Computed values

trigonal Ge2Si5C (space group P3m1, No. 156), neutral antisite C on the Si sublattice (CSi) (site 4 of 5), cell size N_atoms = 32 | GFN1-xTB (tight binding) | density of states within about 0.4 eV of the Fermi level 0.189 states/eV per atom
tetragonal MgCo2B2 (space group I4/mmm, No. 139), In substituting for Mg (InMg), 1-in-5 replacement | DFT (LDA) | density of states within about 0.4 eV of the Fermi level 0.280 states/eV per atom
trigonal TaTi5C4Si2 (space group P-3m1, No. 164), W substituting for Ti (WTi) (site 1 of 3), 1-in-20 replacement | r2SCAN+SOC | density of states within about 0.4 eV of the Fermi level 0.314 states/eV per atom
trigonal AlNbCN (space group P3m1, No. 156), B substituting for C (BC), 1-in-9 replacement | r2SCAN+D3(BJ)-ATM | density of states within about 0.4 eV of the Fermi level 0.356 states/eV per atom
tetragonal NbPt5Pd2 (space group I4/mmm, No. 139), Mo substituting for Nb (MoNb), 1-in-5 replacement | r2SCAN-L | density of states within about 0.4 eV of the Fermi level 0.963 states/eV per atom
Hf3Ru4Fe (space group P4/mmm), neutral Hf-on-Fe antisite, 32-atom cell | DFT-PBEsol | density of states within about 0.4 eV of the Fermi level 0.397 states/eV per atom | spin polarisation near the Fermi level 1.68 % | net spin moment of the cell 12.89 μB | largest spin moment on one atom 3.207 μB
monoclinic Zr5Ru6Al (space group C2/m, No. 12), Ta substituting for Zr (TaZr) (site 3 of 3), 1-in-10 replacement | r2SCAN+SOC | density of states within about 0.4 eV of the Fermi level 0.228 states/eV per atom
hexagonal ScV2B6 (space group P6/mmm, No. 191), neutral B self-interstitial (B_i), cell size N_atoms = 27 | MVS | density of states within about 0.4 eV of the Fermi level 0.333 states/eV per atom